DFT results

With PBE, we obtain for layered LiVO2 in R-3m a V/N of 8.8 Å3/atom.
With HSE06, we obtain for AgInTe2 in P-4m2 a computed band gap of 0.70 eV. In the lab, AgInTe2 (I-42d) shows a band gap of 1.0 eV.